DFT results

[HSE06 ΔSCF on r2SCAN geometries] amorphous InGaZnO₄ cooled from the melt at 3 K/ps, O atom (neighbours Ga at 1.84 Å (which has 5 O), Zn at 2.01 Å (4 O), In at 2.13 Å (6 O), In at 2.30 Å (5 O); 3.32 Å from the defect) at an O vacancy holding one H (charge -1; as H on metal; the missing O was bonded to 2 In and 1 Ga; nearest metals Ga at 1.7 Å, In at 1.8 Å, In at 2.2 Å, Ga at 3.3 Å and Zn at 3.5 Å) (remark: not checked against measurements; a learned potential made the glass; it may ionize in a larger cell; metals trap two of the electrons, and in HSE06 such forms are almost never as stable as charge +1; without the cell's charged background, about 0.2 eV higher per unit of positive charge): O 1s chemical shift in binding energy, referenced to the average of all O sites in the defect-free film = -0.19 eV
[r2SCAN ΔSCF on HSE06 geometries] amorphous HfO2 on amorphous InGaZnO4, O atom (bonded to 2 Ga at 1.86 to 1.89 Å, 1 Hf at 2.26 Å and 1 In at 2.34 Å; 3.3 Å from the defect's centre; 2.0 Å into the amorphous InGaZnO4 from the interface) at interstitial H (charge +1; 0.4 Å into the amorphous HfO2 from the interface) in a stack (remark: atoms' shifts narrowly missed their lab check; one small model of the interface; includes a wider rearrangement of the stack): ΔE_B(O 1s) referenced to the average line position inside the a-InGaZnO₄ layer without the defect = 0.81 eV
[r2SCAN ΔSCF] ordered Hf₀.₅Zr₀.₅O₂ (space group Pc), oxygen divacancy, polar orthorhombic phase, Hf and Zr in alternate (001) planes, charge -2, on the O site with 2 Hf at 2.04 to 2.13 Å and 1 Zr at 2.17 Å and the O site with 2 Hf at 2.13 to 2.25 Å and 2 Zr at 2.13 to 2.26 Å, atom: O with 2 Hf at 2.06 to 2.15 Å and 2 Zr at 2.06 to 2.82 Å, 4.4 Å from the defect (remark: such values missed their lab check): oxygen 1s core-electron binding energy minus its value at the same site in the defect-free lattice = -0.64 eV, O 1s core-level shift with respect to the site-averaged pristine bulk value = -0.43 eV, initial-state O 1s binding-energy shift with respect to the corresponding site in the pristine crystal = -0.62 eV, ΔE_B(O 1s) due to final-state effects (vs. the same site in the pristine host) = -0.02 eV
[r2SCAN ΔSCF on HSE06 geometries] o-Hf₀.₅Zr₀.₅O₂(100) on a-Al₂O₃, O atom (bonded to 2 Al at 1.77 to 1.93 Å and 1 Zr at 2.15 Å; 2.4 Å from the defect's centre; 1.0 Å into the amorphous Al2O3 from the interface) at interstitial H (charge -1; 2.3 Å into the amorphous Al2O3 from the interface) in a stack (remark: atoms' shifts narrowly missed their lab check; one small model of the interface; the alloy is an ordered stand-in; includes a wider rearrangement of the stack; atoms move off their sites): ΔE_B(O 1s) relative to the same atom in the defect-free system = -0.16 eV
[HSE06 ΔSCF] a-Al₂O₃-coated a-SiO₂, O atom (bonded to 3 Al at 1.80 to 1.87 Å; 2.7 Å from the defect's centre; 4.6 Å into the amorphous Al2O3 from the interface) at an O vacancy (charge +2; 4.4 Å into the amorphous Al2O3 from the interface) in a stack (remark: atoms' shifts narrowly missed their lab check; one small model of the interface; includes a wider rearrangement of the stack): ΔE_B(O 1s) referenced to the average line position inside the a-Al₂O₃ layer without the defect = 1.82 eV
[HSE06 ΔSCF] Si(001)–SiO₂ interface subjected to a biaxial compression of 1.5%, O atom (bonded to 2 Si at 1.61 to 1.70 Å with an angle of 117°; 3.3 Å from the defect's centre; 0.5 Å into the Si from the interface) at a Si dangling bond (backed by three Si, a model of the Pb1 centre) (charge +1; 1.4 Å into the Si from the interface) in a stack (remark: atoms' shifts narrowly missed their lab check; one small model of the interface): ΔE_B(O 1s) relative to the same atom in the defect-free system = 0.47 eV
[HSE06 ΔSCF on r2SCAN+rVV10 geometries] amorphous Si₃N₄ surface with 4.3 NH₂ and 4.3 NH groups per nm², O atom (bonded to 2 O) of intact adsorbed O3, adsorbed at an areal density of 0.86/nm² (remark: not checked against measurements; one small patch, and a learned potential made the glass; the surface is metastable, as it has a lower form; at best metastable, as a reacted form is lower; less sure, as electrons probably drifted into a level that the hole pulls down): core-level O 1s binding-energy shift (relative to O bonded to 2 O in gaseous O3) = -9.39 eV
[HSE06 ΔSCF on r2SCAN+rVV10 geometries] (101) face of alpha-cristobalite SiO₂ carrying 4.9 hydroxyls per square nanometre as single silanols, O atom (in a molecule with no bond to the surface; bonded to S) of intact adsorbed MeSO3H, adsorbed at an areal density of 0.61/nm² (remark: not checked against measurements): O 1s XPS chemical shift from O bound to S in gas-phase methanesulfonic acid (MSA) = -0.59 eV
[HSE06 ΔSCF on r2SCAN+rVV10 geometries] hydroxylated monoclinic HfO₂(1̄11) surface (2.3 terminal OH/nm², 2.3 bridging OH/nm²), O atom (bonded to C) of intact adsorbed Mo(CO)6, adsorbed at an areal density of 0.76/nm² (remark: not checked against measurements; a bond of the surface opens): core-level O 1s binding-energy shift (relative to O bonded to C in gaseous hexacarbonylmolybdenum) = -1.77 eV
[r2SCAN ΔSCF on r2SCAN+rVV10 geometries] bare NiAl(110) surface, O atom (bonded to 2 Al and Ni of the surface) of adsorbed atomic O, adsorbed at an areal density of 1.08/nm² (remark: not checked against measurements): shift in O 1s core ionisation energy (binding energy plus adsorbate-free surface work function) relative to oxygen attached to 2 H in H₂O gas = -5.37 eV, initial-state component of the O 1s XPS chemical shift with respect to O coordinated by 2 H in gaseous H₂O, after addition of the adsorbate-free substrate's work function = 0.23 eV, relaxation contribution to the O 1s chemical shift relative to O bonded to 2 H in the free H₂O molecule, after addition of the adsorbate-free substrate's work function = -5.60 eV
[HSE06 ΔSCF] Al₂O₃-covered, cation-terminated In₀.₅Ga₀.₅As(001), O atom (bonded to 3 Al at 1.78 to 1.91 Å; 2.8 Å from the defect's centre; 4.1 Å into the amorphous Al2O3 from the interface) at an O vacancy (charge +2; 5.8 Å into the amorphous Al2O3 from the interface) in a stack (remark: atoms' shifts narrowly missed their lab check; one small model of the interface; the alloy is an ordered stand-in; atoms move off their sites): ΔE_B(O 1s) relative to the same atom in the defect-free system = 0.24 eV
[HSE06 ΔSCF] β-phase Ga₂O₃(2̄01) with an amorphous Al₂O₃ overlayer, O atom (bonded to 3 Al at 1.74 to 1.90 Å; 2.6 Å from the defect's centre; 4.7 Å into the amorphous Al2O3 from the interface) at an O vacancy (charge +2; 5.4 Å into the amorphous Al2O3 from the interface) in a stack (remark: atoms' shifts narrowly missed their lab check; one small model of the interface; the glass has partly ordered; includes a wider rearrangement of the stack; atoms move off their sites): ΔE_B(O 1s) relative to the same atom in the defect-free system = 0.70 eV
[LAK ΔSCF on r2SCAN geometries] amorphous multicomponent oxide with In, Ga and Zn cations in a mole ratio of 1:2:1, O atom (neighbours Ga at 1.85 Å (which has 5 O), Zn at 1.91 Å (4 O), In at 2.13 Å (7 O)), sample 2, generated by quenching, no defect introduced (remark: not checked against measurements; a learned potential made the glass): O 1s chemical shift in binding energy, referenced to the average of all O sites in the defect-free film = -0.68 eV
[PBEsol ΔSCF on HSE06 geometries] HfO₂ with an interfacial layer of SiO₂ on Si₀.₇₅Ge₀.₂₅(001) strained to match silicon, O atom (bonded to 1 Si at 1.61 Å and 1 Hf at 2.01 Å with an angle of 141°; 0.1 Å into the amorphous SiO2 from the SiO2/HfO2 interface nearest the channel's lower face) in a stack (remark: atoms' shifts narrowly missed their lab check; one small model of the interface; the alloy is an ordered stand-in): O 1s XPS chemical shift referenced to the mean line in the interior of the amorphous SiO₂ above the channel = -1.31 eV, initial-state term of the O 1s XPS chemical shift, measured from the mean peak position within the amorphous SiO₂ layer on the upper channel surface = -0.68 eV, final-state term of ΔBE(O 1s) vs. avg. BE inside a-SiO₂ on the channel's top side = -0.63 eV
[r2SCAN ΔSCF] amorphous multicomponent oxide with In, Ga and Zn cations in a mole ratio of 2:1:1, O atom (neighbours Zn at 2.03 Å (which has 4 O), Zn at 2.03 Å (4 O), In at 2.13 Å (6 O), In at 2.25 Å (6 O)), sample 4, generated by quenching, no defect introduced (remark: not checked against measurements; a learned potential made the glass): O 1s chemical shift in binding energy, referenced to the average of all O sites in the defect-free film = -0.28 eV
[r2SCAN ΔSCF on r2SCAN+rVV10 geometries] fluorinated MgO(111), with 13.1 bridging F per nm², O atom (bonded to O and 3 Mg of the surface) of adsorbed atomic O, adsorbed at an areal density of 1.09/nm² (remark: not checked against measurements; a bond of the surface opens): XPS chemical shift of O 1s vs. O bonded to 2 H in H₂O(g) = -1.21 eV, initial-state term of ΔE_B(O 1s) relative to O attached to 2 H in H₂O gas = 1.70 eV, electronic relaxation part of the oxygen 1s XPS shift, referenced to O attached to 2 H in H₂O vapour = -2.91 eV
[HSE06 ΔSCF on r2SCAN geometries] amorphous multicomponent oxide with In, Ga and Zn cations in a mole ratio of 4:1:1, O atom (neighbours In at 2.05 Å (which has 5 O), In at 2.07 Å (5 O), In at 2.14 Å (4 O); 2.44 Å from the defect) at an O vacancy (charge 0; the missing O was bonded to 4 In; nearest metals In at 1.6 Å, In at 2.0 Å, In at 2.2 Å, In at 2.6 Å and Ga at 3.7 Å) (remark: not checked against measurements; a learned potential made the glass; it may ionize in a larger cell): O 1s chemical shift in binding energy, referenced to the average of all O sites in the defect-free film = -0.38 eV
[r2SCAN ΔSCF] ZnO, fluorine at the oxygen position complexed with lithium at the zinc position, charge 0, atom: O with 1 Li at 1.93 Å and 3 Zn at 1.93 to 1.94 Å, 1.9 Å from the defect (remark: such values missed their lab check): O 1s BE shift vs. pristine crystal = -0.57 eV, initial-state component of the oxygen 1s XPS chemical shift, referenced to the defect-free host = -0.69 eV, final-state relaxation contribution to the O 1s BE shift from the perfect-lattice value = 0.12 eV
[PBEsol ΔSCF on r2SCAN geometries] HfSiO₄ (space group I4₁/amd), phosphorus at the silicon position, charge +1, atom: O with 1 P at 1.54 Å and 2 Hf at 2.21 to 2.35 Å, 1.5 Å from the defect (remark: such values missed their lab check): O 1s BE shift vs. pristine crystal = 1.32 eV
[r2SCAN ΔSCF] monoclinic Ga₂O₃, gold at the gallium position, charge 0, on the Ga site with 6 O at 1.94 to 2.07 Å, atom: O with 2 Ga at 1.79 to 1.86 Å, 2.5 Å from the defect (remark: such values missed their lab check): oxygen 1s core-electron binding energy minus its value at the same site in the defect-free lattice = -1.15 eV, O 1s core-level shift with respect to the site-averaged pristine bulk value = -1.37 eV, initial-state O 1s binding-energy shift with respect to the corresponding site in the pristine crystal = -0.96 eV, ΔE_B(O 1s) due to final-state effects (vs. the same site in the pristine host) = -0.19 eV
[HSE06 ΔSCF on r2SCAN geometries] amorphous oxide of In and Zn in the atomic ratio 1:2, O atom (neighbours Zn at 1.91 Å (which has 4 O), Zn at 1.94 Å (4 O), Zn at 1.97 Å (4 O), Zn at 2.01 Å (4 O)), sample 2, generated by quenching, no defect introduced (remark: not checked against measurements; a learned potential made the glass): O 1s chemical shift in binding energy, referenced to the average of all O sites in the defect-free film = 0.23 eV
[r2SCAN ΔSCF on r2SCAN+rVV10 geometries] bare TiN(100) surface, O atom (bonded to C, and to Ti of the surface; accepting an H bond from O) of intact adsorbed acetylacetone (enol), adsorbed at an areal density of 0.86/nm² (remark: not checked against measurements): core-level O 1s binding-energy shift (relative to O bonded to C in gaseous Hacac, after adding the adsorbate-free surface's work function) = -3.11 eV, initial-state part of the O 1s shift (relative to O bonded to C in gaseous Hacac, after adding the adsorbate-free surface's work function) = -0.67 eV, final-state (screening) part of the O 1s shift (relative to O bonded to C in gaseous Hacac, after adding the adsorbate-free surface's work function) = -2.44 eV
[HSE06 ΔSCF] Al₂O₃/SiO₂/(001) Si heterostructure, mean line of the regular O atoms inside the amorphous SiO2 on the channel's lower face in a stack (remark: one small model of the interface; includes this model's interface dipole): O 1s XPS chemical shift referenced to the mean line in the interior of the amorphous SiO₂ above the channel = -0.24 eV
[LAK ΔSCF on r2SCAN geometries] TiN(001)/a-HfO₂/TiN(001) stack with 5.2 extra O atoms per nm², O atom (bonded to 1 B at 1.42 Å, 1 Ti at 2.06 Å and 1 Hf at 2.12 Å; bonded to the added B; 1.9 Å into the amorphous HfO2 from the electrode's outer plane) at interstitial B (2.4 Å into the amorphous HfO2 from the electrode's outer plane) in a stack (remark: atoms' shifts narrowly missed their lab check; one small model of the interface; the stack has a lower, rebuilt form; includes a wider rearrangement of the stack): ΔE_B(O 1s) relative to the same atom in the defect-free system = 1.70 eV
[r2SCAN ΔSCF] amorphous multicomponent oxide with In, Ga and Zn cations in a mole ratio of 1:3:2, O atom (of a hydroxyl; neighbours Ga at 1.91 Å (which has 4 O), Zn at 2.02 Å (4 O), In at 2.53 Å (5 O); H at 0.975 Å; 0.98 Å from the defect) at interstitial H (charge +1; as a hydroxyl; nearest metals Ga at 2.4 Å, Zn at 2.5 Å, Ga at 2.9 Å, In at 3.0 Å and In at 3.0 Å) (remark: a learned potential made the glass; without the cell's charged background, about 0.2 eV higher per unit of positive charge): O 1s chemical shift in binding energy, referenced to the average of all O sites in the defect-free film = 1.90 eV
[HSE06 ΔSCF] HfO2 on Si(001), O atom (bonded to 3 Hf at 2.01 to 2.13 Å; 0.1 Å from the defect's centre; 4.3 Å into the amorphous HfO2 from the interface) at an O vacancy (charge +2; 4.2 Å into the amorphous HfO2 from the interface) in a stack (remark: atoms' shifts narrowly missed their lab check; one small model of the interface; includes a wider rearrangement of the stack; atoms move off their sites; the defect has rebonded away from its first site; not converged with the cell's size): ΔE_B(O 1s) referenced to the average line position inside the a-HfO₂ layer without the defect = 0.87 eV
[r2SCAN ΔSCF on HSE06 geometries] Al₂O₃-on-Al₀.₂₅Ga₀.₇₅N heterostructure with (0001) substrate orientation, O atom (bonded to 3 Al at 1.76 to 1.86 Å; 2.5 Å from the defect's centre; 2.9 Å into the amorphous Al2O3 from the interface at the N face (000-1) of Al0.25Ga0.75N) at an O vacancy (charge +2; 1.1 Å into the amorphous Al2O3 from the interface at the N face (000-1) of Al0.25Ga0.75N) in a stack (remark: atoms' shifts narrowly missed their lab check; one small model of the interface; the glass has partly ordered; includes a wider rearrangement of the stack): ΔE_B(O 1s) referenced to the average line position inside the a-Al₂O₃ layer without the defect = 1.14 eV
[r2SCAN ΔSCF] amorphous HfO₂/amorphous SiO₂ stack sandwiched between TiN(001) electrodes with 1.7 additional oxygen atoms/nm², O atom (bonded to 1 Ti at 1.96 Å and 2 Hf at 2.00 to 2.13 Å; 2.7 Å from the defect's centre; 1.9 Å into the amorphous HfO2 from the electrode's outer plane) at interstitial F (1.8 Å into the amorphous HfO2 from the electrode's outer plane) in a stack (remark: atoms' shifts narrowly missed their lab check; one small model of the interface; includes a wider rearrangement of the stack; the shift's zero is unsure by a few tenths of an eV): O 1s core-level shift relative to the mean binding energy 3 to 5.5 Å from the metal in defect-free amorphous HfO₂ = -0.92 eV
[r2SCAN ΔSCF] TiN(001)/a-SiO₂/TiN(001) stack with 1.7 extra O atoms per nm², O atom (bonded to 1 Si at 1.63 Å and 1 Ti at 1.89 Å with an angle of 103°; 3.0 Å from the defect's centre; 2.1 Å into the amorphous SiO2 from the electrode's outer plane) at C on O's site (2.7 Å into the amorphous SiO2 from the electrode's outer plane) in a stack (remark: atoms' shifts narrowly missed their lab check; one small model of the interface; atoms move off their sites; the shift's zero is unsure by a few tenths of an eV): O 1s core-level shift relative to the mean binding energy 3 to 5.5 Å from the metal in defect-free amorphous SiO₂ = -2.36 eV
[HSE06 ΔSCF on r2SCAN+rVV10 geometries] hydroxylated α-Al₂O₃(0001) (15.3 bridging OH/nm²), O atom (in C3H9HfO3; bonded to C and Hf; accepting an H bond from O; one of 3 alike) of the adsorbed product of the step O-H* + Hf(OMe)4 → O-Hf(OMe)3* + MeOH, adsorbed at an areal density of 0.73/nm² (remark: not checked against measurements; the product may have lower forms): change in oxygen 1s binding energy from that of oxygen bonded to carbon and hafnium in hafnium(IV) methoxide vapour = -1.84 eV
[PBEsol ΔSCF on r2SCAN geometries] AlN, oxygen at the nitrogen position, charge -1, atom: O with 3 Al at 1.74 to 1.83 Å, part of the defect (remark: such values missed their lab check): O 1s XPS chemical shift vs. O on the N site (q = +1) = -3.23 eV
[HSE06 ΔSCF on r2SCAN geometries] amorphous oxide of In and Ga in the atomic ratio 1:5, O atom (neighbours Ga at 1.90 Å (which has 4 O), Ga at 1.93 Å (4 O), Ga at 1.98 Å (4 O); 3.88 Å from the defect) at an O vacancy (charge +2; the missing O was bonded to 3 Ga; nearest metals Ga at 2.0 Å, Ga at 2.1 Å, Ga at 2.5 Å, In at 3.0 Å and Ga at 3.3 Å) (remark: not checked against measurements; a learned potential made the glass; without the cell's charged background, about 0.2 eV higher per unit of positive charge): O 1s chemical shift in binding energy, referenced to the average of all O sites in the defect-free film = 0.70 eV